When diffusion of the N self-interstitial along the Σ7 (21-30) twin boundary in WC-type TaN is calculated with RPBE (remark: not checked against measurements), the E_seg relative to the same defect in bulk TaN (negative = bound) is -5.08 eV.